Computed values

crystal, space group, case, functional, remark, result
monoclinic MoTlOCl4, No. 5, +1.5% biaxial strain in the (100) plane, optB86b-vdW+U, -, largest spin moment on one atom 0.936 μB
orthorhombic AgHg2BSe3S, No. 31, -, PET-MAD-S 1.6 (machine-learned potential), -, highest zone-centre vibration of the computed cell 599.1 cm⁻¹; energy of mixing from AgHg2BS4 and AgHg2BSe4 in the Pmn21 structure -4.628 meV/atom
tetragonal SrCaRu2SiGe, No. 99, -, vdW-DF3-opt2, -, density of states within about 0.4 eV of the Fermi level 0.456 states/eV per atom; energy of mixing from SrCaRu2Ge2 and SrCaRu2Si2 in the P4mm structure -4.517 meV/atom
CsTaOBr2Cl2, C2, -, r²SCAN, -, highest zone-centre vibration of the computed cell 632.4 cm⁻¹; energy of mixing from CsTaOCl4 and CsTaOBr4 in the C2 structure -6.301 meV/atom
TaPd6Zn, P4/mmm, -, MS-B86bl, -, density of states within about 0.2 eV of the Fermi level 0.465 states/eV per atom
tetragonal PbMgSSe, No. 115, on the lattice of CdMgSSe, PET-OMAD-S (machine-learned potential), without LO-TO splitting, highest zone-center phonon 456 cm⁻¹
monoclinic ZrScV10, No. 12, -, MACE-MPA-0 (machine-learned potential), without LO-TO splitting, highest zone-center phonon 252 cm⁻¹
tetragonal SrAg2PbS4, No. 121, -, r²SCAN, -, bulk modulus 49 GPa
orthorhombic Sc2HfSe4, No. 65, -, PBEsol+SOC, -, density of states within about 0.2 eV of the Fermi level 0.462 states/eV per atom
orthorhombic GeSi2, No. 74, +1% uniaxial strain along [010], GGA-PBEsol, -, lowest optical phonon at the zone centre (negative if imaginary) 97.98 cm⁻¹; mean lattice thermal conductivity at 300 K 46.02 W/(m K); mean lattice thermal conductivity at 300 K with a single isotope of each element 51.03 W/(m K)
rhombohedral Pb2Mg2S3Se, No. 166, -, mBEEF, doubtful: it includes the strain energy of another functional's geometry, formation energy -0.97 eV per atom
orthorhombic YZn2AlSi, No. 44, -, r²SCAN, -, density 5.203 g/cm³; mean distance to the nearest neighbour 2.545 Å; lattice constant a 4.046 Å; lattice constant b 4.058 Å; lattice constant c 10.68 Å; mean distance from the Y site to its 16 nearest neighbours 3.224 Å